Simulation summary

Zn at the Σ3 symmetric tilt boundary with (111) boundary plane and [1-10] tilt axis in fcc Cu (one segregated atom for every 0.66 nm² of boundary) was studied in GGA-PBEsol (remark: the same calculation in r2SCAN missed its lab check), where its energy change on moving the solute from a substitutional site in bulk Cu to the most stable segregation site equals -0.01 eV.